crystal; system; theory; remark; ΔBE(In 3d) relative to the In mean in the defect-free film [eV]
low-density a-InGaZnO₄ (ρ = 4.75 g/cm³); "In atom (with a share of the trapped electrons; neighbours O at 2.15, 2.22 and 2.36 Å; nearest metal Zn at 2.72 Å; 3.9 Å from the defect) at interstitial H (charge -1; as a hydroxyl; nearest metals Zn at 2.5 Å, Zn at 2.5 Å, Zn at 3.2 Å, Ga at 3.6 Å and In at 3.6 Å)"; HSE06 ΔSCF on r²SCAN geometries; "not checked against measurements; a learned potential made the glass; metals trap two of the electrons, and in HSE06 such forms are almost never as stable as charge +1; without the cell's charged background, about 0.2 eV higher per unit of positive charge"; -0.68